[HSE06-D3(BJ)//r2SCAN+rVV10] non-crystalline TiO2 with 4.1 surface OH groups per square nanometer, reaction C5H7O2* + H* → Hacac at a full inhibitor layer of acetylacetone (enol) (bound by Hacac + OH* → C5H7O2* + H2O; 2.0 per nm²), 1.46 nm² supercell (remark: r2SCAN+rVV10 missed its lab check on layers' densities and losses; a higher saddle may lie on the way; one patch of a glass that a learned potential made): E_a = 0.39 eV
[DFT-r2SCAN] interstitial hydrogen near the interface between SiO2 and Si(111), z = 2.0 Å into a-SiO2 (z = 0 at interface 2), nearest bonded atoms 1 O at q = +1 and 1 H at q = -1 (remark: one site in one model; the defect moves or rebonds away from this site; the same calculation in HSE06 missed its lab check): effective U for charge state 0 = 0.33 eV
[r2SCAN on HSE06 geometries] gallium(III) nitride, complex formed by a N interstitial and a N interstitial, charge +1, spin 1/2, about C1 symmetry, nucleus: Ga with 4 N at 1.91 to 1.95 Å, 2.73 Å from the atom with the most spin (remark: the isotropic part lacks core polarization; in a test radical the isotropic part was over 25% off the all-electron value): Fermi contact term for ⁶⁹Ga = 92.7 MHz, axial hyperfine coupling constant b of ⁶⁹Ga (with A∥ = a + 2b) = 7.07 MHz
[r2SCAN+rVV10] clean Ru(0001), surface Ru atom (bonded to 9 Ru, and to Mo of the adsorbate; 0.1 Å below the adsorbate-free surface's top heavy atom) beside intact adsorbed MoCl5, adsorbed at a surface density of 0.99 × 10¹⁴ per cm²: min. Ru-Ru bond distance = 2.53 angstrom, upper end of the Ru–Ru bond-length range = 2.74 angstrom, r(Ru_surf–Mo_ads) = 2.47 angstrom